Computed values

reduced-density amorphous InGaZnO4 (ρ = 5.24 g cm⁻³), Ga atom (with a share of the trapped electrons; neighbours O at 1.84, 2.00 and 2.08 Å; nearest metal Zn at 2.75 Å; 1.44 Å from the defect) at an O vacancy (charge 0; the missing O was bonded to 1 Ga and 2 Zn; nearest metals Ga at 1.4 Å, Zn at 1.6 Å, Zn at 2.4 Å, Zn at 3.2 Å and In at 3.5 Å) by LAK ΔSCF on r2SCAN geometries (remark: not checked against measurements; a learned potential made the glass) -> core-electron binding energy shift ΔCEBE of Ga 2p from the Ga mean in the defect-free film -0.17 eV